Calculations on AlAu$_{2}$InSSe$_{3}$ (P1) with PBEsol yield a hole mass (harmonic mean over directions) of 0.414 m_e and a median energy of the optical transitions of 4.117 eV.
With r²SCAN, we obtain for Al$_{4}$N$_{3}$P (Cm) a hole mass (harmonic mean over directions) of 0.401 m_e and a median energy of the optical transitions of 7.255 eV.
With WC, we obtain for Cd$_{2}$Mg$_{2}$Se$_{3}$Te (Cm) (remark: doubtful) a hole mass (harmonic mean over directions) of 0.641 m_e.
With r2SCAN+D3(BJ), we obtain for Au$_{2}$Cl$_{8}$Sn (P-1) (remark: doubtful) a hole mass (harmonic mean over directions) of 1.280 m_e.
Calculations on Ga$_{7}$N$_{2}$P$_{5}$ (I-4m2) (+0.75% uniaxial deformation along [001]) with r²SCAN yield a hole mass (harmonic mean over directions) of 0.224 m_e, an energy relative to the unstrained cell of 0.346 meV/atom and a uniaxial stress, positive in tension of 0.896 GPa.
Calculations on O$_{6}$Sb$_{2}$Se (Ccce) with PBEsol (remark: doubtful) yield a hole mass (harmonic mean over directions) of 1.480 m_e.
With SCAN+rVV10, we obtain for PbS$_{3}$Zr (Pm-3m) (remark: doubtful) a hole mass (harmonic mean over directions) of 0.781 m_e.
With LDA, we obtain for GaKSe$_{2}$ (I-42d) (using the KInSe$_{2}$ cell parameters) (remark: doubtful: it relaxed to a cell whose proportions differ from the given one's by over 8%) a hole mass (harmonic mean over directions) of 0.514 m_e.
With vdW-DF2, we obtain for SrCa2TeN4 (Pmn21) (remark: doubtful) a hole mass (harmonic mean over directions) of 2.200 m_e.
With rev-vdW-DF2, we obtain for O$_{6}$PdPtSe$_{2}$ (P-1) (-2% uniaxial deformation along [001]) a hole mass (harmonic mean over directions) of 1.975 m_e, an energy relative to the unstrained cell of 0.466 meV/atom and a uniaxial stress, positive in tension of -0.474 GPa.
With LMBJ, we obtain for Al$_{2}$CaTe$_{4}$ (I422) (biaxial ε$_{∥}$ = +2%, (110) plane) a hole mass (harmonic mean over directions) of 0.581 m_e.
With LDA, we obtain for AtIn (Fm-3m) a hole mass (harmonic mean over directions) of 0.199 m_e, a shear modulus (Hill average) of 9.09 GPa, a Young's modulus (Hill average) of 23.83 GPa, an elastic constant C11 of 56.86 GPa and an elastic constant C12 of 3.13 GPa.
With r²SCAN, we obtain for Ag$_{4}$AlB$_{2}$GaS$_{8}$ (C2) a hole mass (harmonic mean over directions) of 0.904 m_e.
Calculations on Mg$_{2}$O$_{6}$SbY (R3) (sheared by +2.4% between the [0001] and [1-100] axes) with TASK (remark: doubtful) yield a hole mass (harmonic mean over directions) of 4.803 m_e.
Calculations on Mg2InVO6 (R3) with LDA+U yield a hole mass (harmonic mean over directions) of 1.248 m_e.
With LDA, we obtain for C10H8I2N2Pt (C2/c) (at 2 GPa) a hole mass (harmonic mean over directions) of 2.302 m_e.